First-principles data

Compound, Space group, Case, Method, Remark, Formation energy [eV]
Ag10Cu2Sn3Sb, Pm, "neutral Sb-on-Sn antisite (site 3 of 3), 32-atom cell, from the pure elements", revPBE, doubtful: it includes the strain energy of another functional's geometry, 0.21